DFT results

According to detailed balance with unit sticking on r2SCAN+rVV10//rev-vdW-DF2, SiCl(CH₃)₃ adsorbed on the Ru(0001) surface (remark: the same calculation in rev-vdW-DF2 missed its lab check on binding energies) has a log10 of the desorption rate constant in s⁻¹ (200 °C) of 7.1, a log10 of the desorption rate constant in s⁻¹ (300 °C) of 8.6 and a log10 of the desorption rate constant in s⁻¹ (400 °C) of 9.6.
At the detailed balance with unit sticking on rev-vdW-DF2 level, SiBr₃CH₃ adsorbed on the Mo(110) surface (remark: this method missed its lab check on binding energies) shows a log10 of the desorption rate constant in s⁻¹ (200 °C) of 6.2, a log10 of the desorption rate constant in s⁻¹ (300 °C) of 7.9 and a log10 of the desorption rate constant in s⁻¹ (400 °C) of 9.1.
At the detailed balance with unit sticking on rev-vdW-DF2 level, the SiF₃N(CH₃)₂ adsorbate on a Mo/Si-terminated (110) slab of tetragonal MoSi₂ (remark: this method missed its lab check on binding energies) shows a log10 of the desorption rate constant in s⁻¹ (200 °C) of 11.2, a log10 of the desorption rate constant in s⁻¹ (300 °C) of 12.3 and a log10 of the desorption rate constant in s⁻¹ (400 °C) of 13.1.
According to detailed balance with unit sticking on r2SCAN+rVV10//rev-vdW-DF2, AlH₂(acac)(ads) on Ir(111) (acac: acetylacetonate) (remark: the same calculation in rev-vdW-DF2 missed its lab check on binding energies; a bond is so stretched that an adsorbate may be little more than its pieces) has a log10 of the desorption rate constant in s⁻¹ (200 °C) of -28.7, a log10 of the desorption rate constant in s⁻¹ (300 °C) of -20.7 and a log10 of the desorption rate constant in s⁻¹ (400 °C) of -15.0.
At the detailed balance with unit sticking on rev-vdW-DF2 level, SiCl₃I* on TiSi₂(131) (C54 phase, Si/Ti termination, cell with a < b < c) (remark: this method missed its lab check on binding energies; an adsorbate has partly split; some starts fell apart, so it may be short-lived) shows a log10 of the desorption rate constant in s⁻¹ (200 °C) of -7.6, a log10 of the desorption rate constant in s⁻¹ (300 °C) of -3.5 and a log10 of the desorption rate constant in s⁻¹ (400 °C) of -0.7.